First-principles data

- ZrSn2S3Se3 [P3m1], P-for-S substitution (site 3 of 3), on 1 of 12 sublattice sites: r2SCAN+D3(BJ) total magnetic moment per cell 1 μB, highest spin magnetic moment among all atomic sites 0.415 μB
- wolframite-type scandium tantalate [P2/c], Cr-for-Sc substitution, on 1 of 4 sublattice sites: r2SCAN+rVV10 total magnetic moment per cell 3 μB, highest spin magnetic moment among all atomic sites 2.574 μB
- GaF3 (gallium fluoride) [Cmcm], neutral F monovacancy (site 4 of 4), cell size N_atoms = 24: DFT-LDA total magnetic moment per cell 0.959 μB, highest spin magnetic moment among all atomic sites 0.262 μB
- AgBC4N4 [P-43m], Ni substituting for N, 1 in 16: r²SCAN total magnetic moment per cell 1 μB, highest spin magnetic moment among all atomic sites 0.367 μB